Computed values

1. Si35C37 (P-4m2), ion: Cu, by: interstitial, directions: 1: HSE06 (on a learned potential's structures, which DFT didn't relax again where its forces were small, with any size correction from that potential's own relaxations, and in HSE06's lattice) (remark: here with no correction for the supercell's size) migration barrier for interstitial Cu along the easiest path, by HSE06 2.19 eV
2. orthorhombic KMoO3 (Cmmm, #65): DFT (r2SCAN) bulk modulus 107 GPa